First-principles data

Formula & Case & Method & Remark & Defect U_eff, charge state 0 [eV] \\
\hline
melt-quenched amorphous Si$_{3}$N$_{4}$ & tantalum dopant on a silicon site ($\mathrm{Ta_{Si}}$), site-to-site average & HSE06 & this method failed its lab check in oxides; a learned potential made the glass & 0.05 \\